Crystal  Space group  Case  Theory  d_min(H–P), q = +1 [Å]  d_min(H–Al), q = -1 [Å]
ordered Ga₀.₂₅Al₀.₇₅P  P4̄3m  hydrogen at an interstitial site (Hᵢ), an ordered alloy  r2SCAN meta-GGA  1.41  1.95